Computed values

With PET-OMat-S (machine-learned potential), we obtain for tin monocarbide (P3m1, no. 156) a V/N of 16.4 Å^3/atom.

Calculations on VMnFeZn (F$\bar{4}$3m, no. 216) with MS-PBEl (remark: doubtful) yield a V/N of 12.2 Å^3/atom.